DFT results

formula  system  functional  remark  top-interface CBO shift from the stoichiometric-interface value [eV]
a shorted capacitor of tetragonal (P4mm) PbTiO3 (001) between Pt(001) electrodes  17 cation planes thick, ending in TiO2, fcc Pt strained to fit the film, abrupt single-domain model, with Al in place of all the outermost cations at its top interface, polarized toward the top interface  TASK on r2SCAN+rVV10 geometries  not checked against measurements; carriers spilled into the film in r2SCAN+rVV10, so barriers and fields reflect a pinned band edge, not the interface  -0.58
zero-bias MIM junction of FE ZrO2(001) (Pca2_1) with W(110) on both sides  8 cation planes thick, bcc W strained to fit the film, abrupt single-domain model, polarization counted from cubic fluorite, with 1 O removed for each outermost cation at its top interface, polarized toward the top interface  TASK on r2SCAN+rVV10 geometries  not checked against measurements  -1.67
zero-bias MIM junction of FE HfO2(001) (Pca2_1) with Mo(110) on both sides  8 cation planes (abrupt, single domain), bcc molybdenum strained to the film, P with respect to cubic fluorite, 1/2 O vacancy and 1/2 N addition per outermost cation at the top interface, P pointing toward the top interface  r2SCAN+rVV10  not checked against measurements  -0.85
Mo(110)/wz-Al0.67Sc0.33N(0001)/Mo(110) heterostructure under short-circuit conditions  8 cation planes thick, ordered alloy with zigzag chains of the rarer cation, bcc Mo strained to fit the film, single domain, with Si in place of all the outermost cations at its top interface, polarized away from the top interface  LDA on r2SCAN+rVV10 geometries  not checked against measurements; an interface reacted  -0.29
W(110)/wz-Al0.67Sc0.33N(0001)/W(110) heterostructure under short-circuit conditions  8 cation planes thick, ordered alloy with zigzag chains of the rarer cation, bcc W strained to fit the film, abrupt single-domain model, with 1/3 N added for each outermost cation at its top interface, polarized toward the top interface  TASK on r2SCAN+rVV10 geometries  not checked against measurements  0.11
a shorted capacitor of polar (Pca21) Hf0.5Zr0.5O2 (001) between Ti-ended TiN(111) electrodes  8 cation planes thick, ordered alloy, rock-salt TiN strained to fit the film, abrupt single-domain model, polarization counted from cubic fluorite, with 1 O removed for each outermost cation at its top interface, polarized toward the top interface  PBEsol on r2SCAN+rVV10 geometries  not checked against measurements; a band edge is near the Fermi level in r2SCAN+rVV10, so carriers may spill into the film; electrons in the film probably pin an interface's barrier; the reference film became distorted at an interface  -0.16
a shorted capacitor of polar (Pca21) Hf0.5Zr0.5O2 (001) between W(110) electrodes  8 cation planes thick, ordered alloy, bcc W strained to fit the film, abrupt single-domain model, polarization counted from cubic fluorite, with V in place of all the outermost cations and 1/2 O added for each outermost cation at its top interface, polarized toward the top interface  PBEsol on r2SCAN+rVV10 geometries  not checked against measurements; sensitive to spin  0.44
zero-bias MIM junction of FE Hf0.5Zr0.5O2(001) (Pca2_1) with Mo(110) on both sides  8 cation planes thick, ordered alloy, bcc Mo strained to fit the film, abrupt single-domain model, polarization counted from cubic fluorite, with Zr in place of all the outermost cations at its top interface, polarized toward the top interface  LDA on r2SCAN+rVV10 geometries  not checked against measurements  0.65
a shorted capacitor of wurtzite Al0.67Sc0.33N (0001) between Pt(111) electrodes  8 cation planes thick, ordered alloy with zigzag chains of the rarer cation, fcc Pt strained to fit the film, abrupt single-domain model, with 1 N removed and 1 O added for each outermost cation at its top interface, polarized toward the top interface  PBEsol on r2SCAN+rVV10 geometries  not checked against measurements; a band edge is near the Fermi level in r2SCAN+rVV10, so carriers may spill into the film  -2.10
Pca2_1 Hf0.5Zr0.5O2(001) ferroelectric capacitor with RuAl(110) top and bottom electrodes in short circuit  8 cation planes thick, ordered alloy, CsCl-type RuAl strained to fit the film, abrupt single-domain model, polarization counted from cubic fluorite, with 1/2 O removed and 1/2 N added for each outermost cation at its top interface, polarized toward the top interface  PBEsol on r2SCAN+rVV10 geometries  not checked against measurements  -0.02
Pt(111)/wz-AlN(0001)/Pt(111) heterostructure under short-circuit conditions  8 cation planes thick, fcc Pt strained to fit the film, single domain, with 1/3 O added for each outermost cation at its top interface, polarized away from the top interface  LDA on r2SCAN+rVV10 geometries  not checked against measurements; an electrode reconstructed; an interface reacted; an electrode reconstructed in the reference capacitor  -0.15
ferroelectric o-phase (Pca21) HfO2 (001) layer between two grounded Ti-terminated TiN (111) contacts  8 cation planes thick, rock-salt TiN strained to fit the film, abrupt single-domain model, polarization counted from cubic fluorite, with 1 O added for each outermost cation at its top interface, polarized toward the top interface  TASK on r2SCAN+rVV10 geometries  not checked against measurements  -0.52